First-principles data

r²SCAN gives Rb2HgNp3O12 in C2/m, No. 12 a net spin moment μ_S from a spin-orbit calculation of 0.95 μB per formula unit.
r2SCAN+rVV10 predicts that CsH2ICl8 in P-1, No. 2 has an electron DOS effective mass of 2.6 m0, an effective conduction band density of states (300 K) of 1e+20 cm⁻³, an energy difference between the first and second conduction bands of 0.21 eV, an effective mass (holes) of 5.2 m0, a m_h* (DOS) of 7.7 m0 and a valence band effective density of states N_v at room temperature of 5.3e+20 cm⁻³.
r²SCAN gives MgIr4Al3 in P4/mmm, No. 123 a Fermi-level DOS including spin-orbit effects of 0.14 per eV per atom and a cohesion energy calculated with SO coupling of 5.68 eV/atom.
r2SCAN shifted to the HSE06 gap + SOC gives RbNa2TlI4 in P2/m, No. 10 a threshold energy for direct absorption of 1 per micrometer of 3.63 eV, a calculated onset energy in excess of the band gap E_g of 0.15 eV, a threshold energy for direct absorption of 10 per micrometer of 3.87 eV, an α_direct at λ = 589 nm of 0.00 per μm and a maximum theoretical PV efficiency for a 0.5-micrometer-thick absorber (direct absorption only) of 0.7 %.